crystal & space group & system & method & remark & result \\
\hline
wurtzite AlN & P63mc & C on N's site next to a vacancy of Al, net spin 1 μB at charge -1 and 0 μB at charge -2 & DD-r²SCAN & one charge is never the lowest (negative U); a lower electronic state was found; such values missed their lab check & relaxation energy (charge -1, from the geometry of charge -2) 0.73 eV; Huang Rhys factor (charge -1, from the geometry of charge -2) 11; effective phonon energy (charge -1, along the -1/-2 configuration coordinate) 58 meV; relaxation energy (charge -2, from the geometry of charge -1) 0.78 eV; Huang Rhys factor (charge -2, from the geometry of charge -1) 11; effective phonon energy (charge -2, along the -1/-2 configuration coordinate) 61 meV \\
bare θ-TaN(0001), ending in Ta & - & C atom (in CH3; bonded to 3 H, and to 3 Ta of the surface) of reacted SiMe3Cl (split into C2H6Si (on Ta), CH3 (on Ta) and Cl (on Ta)), surface concentration Γ = 1.12 nm⁻² & PBEsol ΔSCF on r²SCAN+rVV10 geometries & its lab check passed, but had no case like this; the surface is metastable, as it has a lower form; other products may be lower & core-level C 1s binding energy (from the Fermi level, calibrated to one measured line) 284.46 eV \\
Ni(dmap)2 adsorbed on Al/Ni-terminated NiAl(110) precovered with 12.2 Al per nm² & - & 1.64 nm² cell, dmap: 1-dimethylamino-2-propoxide & r²SCAN+rVV10//rev-vdW-DF2 & the same calculation in rev-vdW-DF2 missed its lab check on clean surfaces & adsorption energy (negative if bound) -2.80 eV; change in adsorption energy from the clean surface (positive if weaker) -0.30 eV \\
oxygen vacancy (V_O) in amorphous indium gallium oxide with In:Ga = 1:1 & - & averaged over sites & DD-PBE0 & a learned potential made the glass; not checked against measurements; some of its traps are shallow in r2SCAN, and may ionise in a larger cell & transition level below conduction band (+2/0) 0.08 eV \\
α-Al$_{2}$O$_{3}$(0001) (hydroxylated, bridging OH: 15.3 nm⁻²) & - & band of the bend of OH bonded to two Al (2 modes per cell) at the reacting site after the step O-H* + O-SiMe2(NMe2)* → (O)2SiMe2* + HNMe2 (earlier: SiMe2(NMe2)2 binds at O-H and loses NMe2 as HNMe2), in-plane cell area of 1.4 nm² & r²SCAN+rVV10 & such values missed their lab check in r2SCAN+rVV10; the product may have lower forms; less sure, as it couples to atoms that were held & harmonic wavenumber of the band's lowest mode 800 cm-1; harmonic wavenumber of the band's highest mode 820 cm-1 \\
Ge & Fd-3m & Cr on Ge's site at the perfect screw dislocation, Burgers vector 1/2⟨110⟩, line along ⟨110⟩, core structure: glide set, reconstructed with a double period, one defect per 16.1 Å of line & r2SCAN & this method missed its lab check in Si; the clean dislocation would itself be charged & binding energy to the dislocation (positive if they attract, charge -1) 1.19 eV \\
bare Rh(111) & - & band of the bend of CH bonded to two C and Rh (mixed with the C-C stretch of CH bonded to two C and Rh; the 3rd highest in wavenumber of 6 such; 2 modes per cell) at the reacting site before the step C5H5* + H* → CpH (earlier: CpH dissociates at a bond to H), 1.0 nm² cell & PBEsol & such values missed their lab check in r2SCAN+rVV10 & harmonic wavenumber (intensity-weighted mean) 1019 cm-1 \\
BN & No. 216 & Cr dopant on a B site ($\mathrm{Cr_{B}}$), charge 0, spin 3/2, about C2v symmetry, nucleus: N with 4 B at 1.53 to 1.57 Å, 3.99 Å from the atom with the most spin, mean of 2 alike & HSE06 & - & principal ¹⁴N hyperfine value (smallest in size) 1.69 MHz; principal ¹⁴N hyperfine value (middle in size) 1.72 MHz; principal ¹⁴N hyperfine value (largest in size) 2.46 MHz; core-polarization part of the isotropic ¹⁴N hyperfine coupling -0.14 MHz \\
bare NiSi(010), in the setting Pnma, whose b is the shortest axis & - & C atom (in C6H7; bonded to 3 H and C) of reacted Pt(MeCp)Me3 (split into C2H6Pt (on Ni and Si), C6H7 (on Ni and Si) and CH3 (on Si)), coverage 0.89 per nm² & RPBE ΔSCF on r²SCAN+rVV10 geometries & not checked against measurements; the thin slab distorts; the surface is metastable, as it has a lower form; other products may be lower & core-level C 1s binding-energy shift (relative to C bonded to 3 H and C in gaseous Pt(MeCp)Me3, after adding the adsorbate-free surface's work function) -1.25 eV \\
reaction Al(CH3)2Cl* → Al(CH3)Cl* + CH3* on Al-terminated RuAl(100) precovered with 3.1 (Cp) per nm² & - & in-plane cell area 1.61 nm² & rev-vdW-DF2 & the saddle has no imaginary mode on a rigid slab & Al-C distance in the transition state (breaking bond) 2.83 Å; net Bader charge on the adsorbate in the transition state -1.30 e; zero-point correction to the forward barrier -0.01 eV \\
interstitial H in the near-interface region of the HfO$_{2}$/In-terminated InP(001) system & - & 4.5 Å into the InP from interface 2, the lower cation-terminated (001) face of InP against HfO2, bonded to 1 H at charge +1, bonded to 1 In at charge -1 & HSE06 & one site in one model; the defect moves or rebonds away from this site; its depth differs with its charge; this method missed its lab check & effective correlation energy U (charge 0) -2.10 eV \\
PdSi & No. 62 & freestanding [010]-oriented nanowire, 0.47 nm in diameter,, periodic Pd$_{2}$Si$_{2}$ cell of 4 atoms, current parallel to the wire, at 300 K & PBEsol on rescaled r²SCAN geometries & not checked against measurements & ballistic conductance (Fermi level shifted by -0.2 eV) 1.99 G₀; ballistic conductance (Fermi level shifted by -0.1 eV) 1.56 G₀; ballistic conductance (Fermi level shifted by +0.1 eV) 1.62 G₀; ballistic conductance (Fermi level shifted by +0.2 eV) 2.96 G₀ \\